Crystal  Space group  Functional  Remark  Bulk-to-shear modulus ratio  Longitudinal elastic wave velocity (vl) [km s⁻¹]  Transverse speed of sound [km s⁻¹]  Average elastic wave velocity vm [km s⁻¹]  Characteristic Debye temperature Θ [K]  κph,min [W/m·K]
tetragonal In6IrBa  P4/mmm  DFT (r2SCAN)  metallic, and in good metals electrons carry most of the heat  2.10  3.51  1.89  2.11  212  0.46
hexagonal HfPd2Sb  P63/mmc  DFT (r2SCAN)  metallic, and in good metals electrons carry most of the heat  4.00  4.20  1.82  2.06  231  0.62
monoclinic Pd7Sc3Si4  C2/m  DFT (r2SCAN)  metallic, and in good metals electrons carry most of the heat  2.62  5.57  2.80  3.14  373  0.99
monoclinic PtSr2Ba  Cc  DFT (r2SCAN)  metallic, and in good metals electrons carry most of the heat  1.73  2.61  1.49  1.66  139  0.25
InZr4Se8  R-3m  r²SCAN+rVV10  metallic, and in good metals electrons carry most of the heat  0.98  3.22  2.12  2.32  228  0.45
2H-NiBaO3  P63/mmc  r²SCAN+U  -  3.36  4.75  2.19  2.47  311  0.91
monoclinic Al2RuLa8  C2/m  DFT (r2SCAN)  metallic, and in good metals electrons carry most of the heat  2.39  3.22  1.67  1.86  178  0.37
hexagonal Ni7Ge4  P-6m2  DFT (r2SCAN)  metallic, and in good metals electrons carry most of the heat  3.30  5.39  2.50  2.82  365  1.1
cubic AlPdRuSc  F-43m  DFT (r2SCAN)  metallic, and in good metals electrons carry most of the heat  2.00  6.02  3.30  3.68  443  1.1
cubic AlZnRhNi  F-43m  DFT (r2SCAN)  metallic, and in good metals electrons carry most of the heat  4.39  5.41  2.26  2.56  328  1.0
tetragonal CoLaC2  P41  DFT (r2SCAN)  -  2.09  6.15  3.32  3.71  464  1.3
cubic GaPdV6  Pm-3  DFT (r2SCAN)  metallic, and in good metals electrons carry most of the heat  1.86  6.09  3.41  3.79  471  1.2
monoclinic Mn2La2Si2C  C2/m  DFT (r2SCAN)  metallic, and in good metals electrons carry most of the heat  1.44  5.06  3.04  3.36  375  0.87
BaMn3Ti18O38  P-1  r²SCAN+U  -  2.12  8.07  4.34  4.85  649  1.9
monoclinic TiFrBr3  C2/m  r²SCAN+U+rVV10  -  2.07  2.41  1.31  1.46  136  0.27
triclinic Ga3ZnON3  P1  DFT (r2SCAN)  -  1.97  7.10  3.90  4.35  574  1.6
triclinic C24H20N2O10Pb2  P-1  r²SCAN+rVV10  -  2.49  3.21  1.64  1.84  255  0.78
double perovskite IrMgPr2O6  -  DFT (r2SCAN)  -  2.58  5.64  2.85  3.19  412  1.2
hexagonal IrCoTa  P63/mmc  DFT (r2SCAN)  metallic, and in good metals electrons carry most of the heat  2.13  5.10  2.74  3.06  379  1.0
trigonal WV8Nb3  P3m1  DFT (r2SCAN)  metallic, and in good metals electrons carry most of the heat  3.15  6.04  2.85  3.21  389  1.1
orthorhombic Ga2Mg4La  Cmmm  DFT (r2SCAN)  metallic, and in good metals electrons carry most of the heat  1.48  5.03  2.99  3.32  348  0.76
Ba4Mn3O10  Cmce  r²SCAN+U  -  1.96  5.54  3.05  3.40  419  1.1
cubic Sc2HgS4  Fd-3m  DFT (r2SCAN)  -  2.95  4.98  2.41  2.71  286  0.69
Ba4Zn3F14  P-62m  DFT (r2SCAN)  -  2.61  4.52  2.28  2.55  306  0.82